First-principles data

GGA-PBEsol run on Pd3B in P6322 finished: elastic tensor component C33 = 250.3 GPa, elastic tensor component C44 = 61.51 GPa, ν_VRH = 0.381, longitudinal sound velocity vl (polycrystalline) = 5.070 km/s, polycrystalline transverse sound velocity = 2.221 km/s, Debye temperature ΘD from the average sound velocity = 317.7 K
HSE run on ordered GeSe0.5Te0.5(010) surface in Cm, no. 8, 10.1 Å thick finished: calculated bandgap = 1.09 eV
HSE run on V7Rh in Im-3m, Pt substituting for Rh, 1 in 4 finished: near-Fermi-level density of states (DOS, window half-width ≈ 0.4 eV) = 0.874 states/eV per atom
GGA-PBEsol run on famatinite-type Cu3SbSe4, Ru substituting for Sb (RuSb), 1 of 4 replaced finished: near-Fermi-level density of states (DOS, window half-width ≈ 0.4 eV) = 0.424 states/eV per atom
r2SCAN-L run on SrSnSeS in Cm, no. 8 (remark: doubtful: it includes the strain energy of another functional's geometry) finished: E_form = -1.39 eV/atom
HSE06+D3 run on SrMgBiI in R-3m finished: calculated Eg^dir = 1.977 eV
HISS run on Hf2S2SeTe in P1, no. 1 finished: near-Fermi-level density of states (DOS, window half-width ≈ 0.4 eV) = 0.088 states/eV per atom
N12-SX run on NaFe2BiO6 in R3, no. 146, neutral Fe vacancy defect (VFe) (site 1 of 2), simulation box of 40 atoms finished: calculated HOMO-LUMO energy gap ΔEHL = 0.000 eV, total magnetization of the cell = 24 μB, maximum atom-resolved spin moment = 3.395 μB
HSEsol run on BaAs2Te2Se6(110) surface in P-1, no. 2, 4.3 Å thick finished: ionization potential = 5.10 eV
GGA-PBEsol run on Sc6GeSe2S3 in C2/m, no. 12 finished: near-Fermi-level density of states (DOS, window half-width ≈ 0.4 eV) = 0.439 states/eV per atom
MACE-MPA-0 (machine-learned potential) run on ZrAuCu in I4mm, no. 107 finished: elastic tensor component C44 = 39.75 GPa, ν_VRH = 0.416
DD-r2SCANH run on MgCN2 in R-3m, Cd substituting for Mg, 1 in 8 finished: calculated largest gap near EF = 5.949 eV, calculated HOMO-LUMO energy gap ΔEHL = 5.949 eV